| Compound | Space group | Method | Atomic volume [A^3/atom] |
|---|---|---|---|
| WHg3O6 | P-1, No. 2 | r2SCAN+rVV10 | 14.8 |
| Ni4CuO5 | I4/m, No. 87 | r2SCAN+rVV10 | 9.0 |